DFT results

crystal & space group & case & method & remark & result \\
\hline
zinc-blende GaN co-doped with 4.17% Zn on the cation sublattice and 4.17% O on the anion sublattice & - & fully relaxed, single Ga46Zn2N46O2 SQS & r2SCAN+rVV10 & not checked against measurements & lattice constant a 4.493 Å \\
I_ad on TiAl(110) (γ phase, Al-terminated) & - & - & RPBE//rev-vdW-DF2 & the same calculation in rev-vdW-DF2 missed its lab check on binding energies & harmonic free energy of adsorption at 10 Pa (200 °C) -1.21 eV; harmonic free energy of adsorption at 10 Pa (300 °C) -1.01 eV; harmonic free energy of adsorption at 10 Pa (400 °C) -0.81 eV \\
bare (111)-oriented aluminum surface & - & surface Al atom (bonded to 6 Al, and to Cl and Mo of the adsorbate; 0.4 Å above the adsorbate-free surface's top heavy atom) beside intact adsorbed MoO2Cl2, coverage 0.91 × 10¹⁴ cm⁻² & r2SCAN+rVV10 & partly dissociated, with a bond stretched by over 18%; at best metastable, as a reacted form is lower & shortest bond length Al-Al 2.79 Å; longest bond length Al-Al 2.90 Å; bond length Al-Cl (to the adsorbate) 2.31 Å; bond length Al-Mo (to the adsorbate) 3.15 Å \\
monoclinic hafnium(IV) oxide & P2_1/c & Y substitutional on Hf complexed with a C substitutional on O, charge 0, at a 3-fold site of O, C1 symmetry, atom: the defect's C, with 1 O, 2 Hf and 1 Y as neighbours & r²SCAN & - & single-atom (Einstein) wavenumber (stiffest axis, with all other atoms held) 795 cm-1; single-atom (Einstein) wavenumber (middle axis, with all other atoms held) 568 cm-1; single-atom (Einstein) wavenumber (softest axis, with all other atoms held) 371 cm-1 \\
reaction CF3CH2(g) + e⁻ → CF3⁺(g) + CH2⁻(g) + e⁻ & - & parent molecule: 2,2,2-trifluoroethyl radical & CCSD(T)//ωB97X-D3(BJ) & not checked against measurements & thermochemical threshold energy at 0 K 12.98 eV \\
reaction Si(CH3)3(N(C(CH3)(NCH3))(CH3))* → Me-amd* + Si(CH3)3* on Ru(0001) & - & Me-amd: N,N'-dimethylacetamidinate & harmonic transition-state theory on RPBE//rev-vdW-DF2 & the reactant is unbound in this method, so this means little & log10 of the forward rate constant in s⁻¹ (200 °C) 1.9; log10 of the forward rate constant in s⁻¹ (300 °C) 3.7; log10 of the forward rate constant in s⁻¹ (400 °C) 5.0 \\
isolated slab with 8 metal-atom layers built from bulk P42/nmc Hf0.5Zr0.5O2 in the (100) orientation & - & Miller indices referred to a 3.6 × 3.6 × 5.2 Å cell, alternating Hf and Zr planes, 1×2 supercell, clean surfaces & r2SCAN+rVV10 & not checked against measurements; the film left that phase as it relaxed, and what it became depends on the search & excess stress per face along the cell's 5.18 Å edge (positive if tensile) -6.97 N/m; excess stress per face perpendicular to the cell's 5.18 Å edge (positive if tensile) 9.73 N/m; magnitude of the shear excess stress per face along the cell's 5.18 Å edge 0.03 N/m \\
interstitial O in amorphous Ga-Zn oxide (Ga:Zn = 1:2) & - & at a site where it rests at charge 0 as a peroxide ion, with O bonded to Ga at 1.89 Å, Zn at 2.03 Å, and O bonded to Zn at 2.05 Å, Zn at 2.23 Å, Zn at 2.24 Å & r²SCAN & a learned potential made the glass; not checked against measurements, and a related check on crystals missed; a single hole may be bound too weakly; one site in one model & effective correlation energy U 0.13 eV \\
gas-phase formation of Al(CH3)2I and CH4 from Al(CH3)3 and HI by protonolysis & - & - & r2SCAN-D4//ωB97X-D3(BJ) & - & reaction enthalpy at 298 K -164.2 kJ/mol \\
wurtzite Ga0.75Sc0.25N with La on 2.08% of the cation sites & - & stress-free, one quasi-random Ga35Sc12LaN48 cell & LDA & not checked against measurements & longitudinal sound speed along c at open circuit 7.14 km/s \\
initial adduct of HfCl4 with Si(OH)2(OSiH3)2 in their gas-phase reaction to form Hf(OSi(OH)(OSiH3)2)Cl3 and HCl & - & singlet; second reactant: a molecular model of a geminal silanol; surface modeled: silica & ωB97X-D3(BJ) & - & Hf-Cl distance (bond that the reaction breaks) 2.42 Å; Hf-Cl Mayer bond order (bond that the reaction breaks) 0.94; H-O distance (bond that the reaction breaks) 0.97 Å; H-O Mayer bond order (bond that the reaction breaks) 0.90; Hf-O distance (bond that the reaction forms) 2.37 Å; Hf-O Mayer bond order (bond that the reaction forms) 0.30 \\
gas-phase ion-pair formation e⁻ + ZnMe(OH) → Zn(OH)⁻ + CH3⁺ + e⁻ & - & - & CCSD(T)//ωB97X-D3(BJ) & not checked against measurements & thermochemical threshold energy at 0 K 11.57 eV \\
dissociative electron attachment to gas-phase SiO(OH)2 yielding O⁻ and Si(OH)2 & - & - & CCSD(T)//ωB97X-D3(BJ) & not checked against measurements & thermochemical threshold energy at 0 K 4.32 eV \\
the gas-phase ion-pair formation e⁻ + CoO(OH) → Co(OH)⁺ + O⁻ + e⁻ & - & - & PBE0-D3(BJ)//ωB97X-D3(BJ) & not checked against measurements & thermochemical threshold energy at 0 K 10.94 eV \\
Ti(NH2)Br* dissociation to Ti(NH)Br* + H* on the TiN(100) surface exposing both N and Ti & - & - & harmonic transition-state theory on optB88-vdW//rev-vdW-DF2 & the same calculation in rev-vdW-DF2 missed its lab check on barriers; the barrier may be too low, as DFT didn't follow the whole path & log10 of the forward rate constant in s⁻¹ (200 °C) 5.4; log10 of the forward rate constant in s⁻¹ (300 °C) 6.7; log10 of the forward rate constant in s⁻¹ (400 °C) 7.6; log10 of the backward rate constant in s⁻¹ (300 °C, per site at unit coverages) 10.2 \\
diamond-cubic germanium & - & P at an interstitial site, lowest-energy structure on the migration pathway & r²SCAN & a rival form or path lies close; this method missed its lab check & lowest principal value of the elastic dipole (positive if it expands the crystal) (charge +1, Fermi level at the valence band top) 7.3 eV; middle principal value of the elastic dipole (positive if it expands the crystal) (charge +1, Fermi level at the valence band top) 10.0 eV; highest principal value of the elastic dipole (positive if it expands the crystal) (charge +1, Fermi level at the valence band top) 18.9 eV \\
CH2C(CH2)N on Si-terminated CoSi2(111) & - & - & rev-vdW-DF2 & - & shortest bond from adsorbate C to surface Si 1.95 Å; shortest bond from adsorbate N to surface Si 1.75 Å; shortest bond from adsorbate N to surface Co 2.04 Å; C-H bond length within the adsorbate 1.10 Å; longest C-C bond length within the adsorbate 1.48 Å; C-N bond length within the adsorbate 1.33 Å \\
RuO4/amorphous SiO2 adsorption system, dried surface with strained, exposed silicon and 1.4 free OH per nm² & - & adsorbed as the whole molecule, 0.69 per square nanometre & RPBE-D3//r2SCAN+rVV10 & the same calculation in r2SCAN+rVV10 missed its lab check; one small patch, and a learned potential made the glass; the surface is metastable, as it has a lower form & adsorption energy (negative if bound) -0.51 eV \\
the gas-phase dissociative ionization e⁻ + AlCl(NEt2) → Al(NEt2)⁺ + Cl + 2 e⁻ & - & - & B2GP-PLYP-D3(BJ)//ωB97X-D3(BJ) & not checked against measurements & thermochemical threshold energy at 0 K 10.91 eV \\
4H-carborundum & - & Ag substitutional on Si, Si_h site, net magnetic moment 2 μB when the charge is +1 and 3 μB when it is 0 & HISS & such values missed their lab check & vertical emission energy if radiative (electron capture at charge +1) 3.03 eV; vertical photoionization energy (electron release from charge 0) 3.49 eV; vertical emission energy if radiative (hole capture at charge 0) 0.19 eV; vertical photoionization energy (hole release from charge +1) 0.65 eV \\
the gas-phase dissociative ionization e⁻ + SF2Br → SF2⁺ + Br + 2 e⁻ & - & - & r2SCAN-D4//ωB97X-D3(BJ) & not checked against measurements & thermochemical threshold energy at 0 K 10.84 eV \\
gas-phase dissociative ionization e⁻ + GaH2(SiMe3) → GaH2 + SiMe3⁺ + 2 e⁻ & - & - & ωB97M-V//ωB97X-D3(BJ) & not checked against measurements & thermochemical threshold energy at 0 K 9.03 eV \\
gas-phase dissociation CH3CF=CH2 → CH2=CF + CH3 & - & parent molecule: 2-fluoropropene & r2SCAN-D4//ωB97X-D3(BJ) & not checked against measurements & bond dissociation energy at 0 K 4.18 eV \\
O-site N dopant in amorphous InGaZnO (In/Ga/Zn = 3/2/1) & - & O site with Ga–O = 2.00 Å and In–O = 2.15, 2.17, 2.23 Å before defect formation, EF = E_CBM, chemical potentials from ½N2 and ½O2 & DD-PBE0 & a learned potential made the glass; not checked against measurements, and a related check on crystals missed; a single hole may be bound too weakly; one site in one model & formation energy (charge 0) 5.10 eV \\
InGaZnO4 quenched into the amorphous state at 3 K ps⁻¹ & - & Ga atom (bonded to 4 O; 3.67 Å from the defect) at an O vacancy (charge +2; the missing O was bonded to 2 In, 1 Ga and 1 Zn; nearest metals In at 2.0 Å, Zn at 2.1 Å, Ga at 2.3 Å, In at 2.8 Å and In at 2.8 Å) & r²SCAN & such values missed their lab check; a learned potential made the glass; includes a lasting rearrangement of the glass & quadrupole coupling C_Q of ⁷¹Ga -19.0 MHz; field-gradient asymmetry η 0.34 \\
Ca-doped wurtzite ZnO with Ca on 8.33% of cation sites & - & (0001) film, equibiaxial strain +1%, one SQS realization, cell contents Zn44Ca4O48 & r²SCAN & the same calculation in HSE06 missed its lab check & calculated band gap (counting any defect levels) 1.51 eV \\
gaseous PPhCl2 & - & name: dichloro(phenyl)phosphine & B2GP-PLYP-D3(BJ)//ωB97X-D3(BJ) & not checked against measurements & vertical ionization energy 9.41 eV; adiabatic ionization energy 8.56 eV; vertical electron affinity 0.02 eV; adiabatic electron affinity 1.09 eV; anion vertical detachment energy 3.43 eV \\
W (wolfram) & Pm-3n & Co diffusion by exchange with a vacancy, substituting for W, as a complex with a vacant W site & optB86b-vdW on r2SCAN geometries & the same calculation in r2SCAN missed its lab check on differences between solutes & activation energy of diffusion with equilibrium vacancies 6.30 eV; activation energy of diffusion at a fixed vacancy concentration 2.69 eV \\
the aqueous cleavage of the Si-N bond of Si(NH2)3-NHSiH3 (a cluster model of silicon nitride) by HF2⁻ & - & 3 further explicit waters, etchant at 1 mol/L, an alternative to the lowest path found, associative path & DLPNO-CCSD(T)/CBS//B3LYP-D4 plus ωB97M-V/SMD solvation & this method missed its lab check; ωB97M-V's Si-N barriers are far below those from measured etch rates & Gibbs energy barrier at 25 °C (largest rise from the reactants or any minimum reached first) 78.6 kJ/mol \\
an isolated pair of neutral Cl and Pt atoms & - & lowest electronic state found, relative to the separate atoms & scalar-relativistic ωB97M-V & not checked against measurements & interaction energy (0.3 Å apart) 7715.6 eV; interaction energy (0.35 Å apart) 5179.4 eV; interaction energy (0.4 Å apart) 3587.7 eV; interaction energy (0.45 Å apart) 2534.4 eV; interaction energy (0.5 Å apart) 1830.1 eV; interaction energy (0.6 Å apart) 1019.7 eV \\
W(110) (clean) vs. a-SiO2 (4.1 OH nm⁻²) & - & initial uptake of HfI4 after the inhibitor 3-hexyne (100 Pa; a layer with a one-molecule gap in each cell wherever it stays), precursor supplied at 10 Pa & transition-state theory on rev-vdW-DF2//r2SCAN+rVV10 (no better than guessing on published processes) & this method missed its lab check on sticking probabilities; first steps on ideal surfaces, not a film's selectivity; one patch of a glass that a learned potential made; the reference surface relaxed to a lower form; the slab has a lower form; this approach missed its lab check on selectivity; uptake on W(110) may be too high & log10 of the uptake rate on W(110) over that on SiO2 (150 °C) 0.0; log10 of the uptake rate on W(110) over that on SiO2 (250 °C) 0.0 \\
amorphous 10:1:1 indium-gallium-zinc oxide & - & O atom (bonded to 2 In, 1 Ga and 1 Zn; 2.52 Å from the defect) at interstitial H (charge -1; as a hydroxyl; nearest metals Zn at 2.3 Å, Ga at 2.4 Å, In at 2.6 Å, In at 2.6 Å and In at 2.9 Å) & r²SCAN & not checked against measurements; a learned potential made the glass; it may ionize in a larger cell; metals trap two of the electrons, and in HSE06 such forms are almost never as stable as charge +1; includes a lasting rearrangement of the glass; without the cell's charged background, about 0.2 eV higher per unit of positive charge; with the core hole its sign may differ & initial-state O 1s binding-energy shift (relative to its element's mean in the defect-free film) -0.26 eV; initial-state O 1s binding-energy shift (relative to the same atom without the defect) 0.04 eV \\